Simulation summary

| Crystal | Symmetry | Case | Method | Remark | Result | experimental value |
|---|---|---|---|---|---|---|
| RbBe3FeF9 | P-6 | element: Fe | PBEsol+U+V (U and V by linear response) | - | maximum atomic moment m_max within PBEsol+U+V 3.46 μB | - |
| LuSCl | Pmmn | - | GW (G0W0@r²SCAN) | - | theoretical energy gap 4.66 eV | - |
| K2Sc2GeTe5 | R3m | - | r²SCAN+rVV10 | - | E_f -1.18 eV/atom | - |
| Na3Pb4Sn | I4122 | no spin | r²SCAN | - | average volume per atom 28.2 Å^3/atom | - |
| Na3Cr4O8 | R-3m | - | r²SCAN | the magnetic order is undecided | largest atom-resolved magnetic moment 2.38 μB; net magnetization 0.36 T; modulus of the electron spin polarization P(E_F) 100 %; ferromagnetic stabilization energy relative to the lowest competing magnetic order -5 meV per magnetic atom | - |
| Sr2CaO3 | C2/c | - | r²SCAN | - | magnetic moment per atom 0.00 μB/atom | - |
| Hf9Re4Cu | P63/mmc | - | r²SCAN | - | exothermicity of the F2 uptake reaction 10.05 eV per molecule; F2 uptake by weight in the first reaction step 17.3 % | - |
| potassium metatitanate | Cmcm | - | r²SCAN | - | magnetic moment per atom 0.00 μB/atom | - |
| TlFeSbBr6 | P-1 | - | r²SCAN+rVV10 | - | E_f -0.72 eV/atom | - |
| NiBi2 | Pnma | - | r²SCAN+rVV10 | - | average volume per atom 23.4 Å^3/atom | - |
| K3Fe2F8 | I4/mmm | - | r²SCAN | - | ρ_calc 2.77 g/cm3; E_compound − E_competing phases 127 meV atom⁻¹; atomisation energy per atom 4.16 eV/atom | - |
| CrF3 | Fddd | - | r²SCAN+U | - | ρ_calc 3.71 g/cm3; E_compound − E_competing phases 61 meV atom⁻¹ | CrF3 (R-3c): density = 3.8 g/cm³ (288 to 298 K) |
| C6H2O2NBr3 | C2/c | - | r²SCAN+D4 | - | ρ_calc 2.70 g/cm3; E_compound − E_competing phases 484 meV atom⁻¹ | - |
| HfIrAl | P-62m | - | r²SCAN | - | ρ_calc 12.93 g/cm3; E_compound − E_competing phases 20 meV atom⁻¹; atomisation energy per atom 6.69 eV/atom; N(E_F) 0.46 per eV per atom | - |
| Ta6Nb4W2Au3 | Cmmm | (010) surface | r²SCAN | - | surface energy γ 2.46 J m⁻² | - |
| RaAcCuSe3 | Cmcm | - | HSE | - | theoretical smallest direct gap 2.54 eV; ρ_calc 6.81 g/cm3; E_compound − E_competing phases 16 meV atom⁻¹ | - |